Simulation summary

We ran DFT (r2SCAN) on a (100)-oriented BaFeRhP2 surface (No. 119) (film thickness 3.8 Å) and found that its work function is 4.35 eV.

We ran vdW-DF-C09 on a (11-20)-oriented YGa3Al2 surface (No. 164) (film thickness 11.3 Å) and found that its work function is 3.93 eV.

When the (001) surface of Zr3Sn (Cmcm) (7.7 Å film) is calculated with r²SCAN+SOC, the work function is 4.01 eV.

We ran HISS on a (11-20)-oriented MgPb3S4 surface (No. 166) (film thickness 4.0 Å) and found that its ionization energy is 5.85 eV.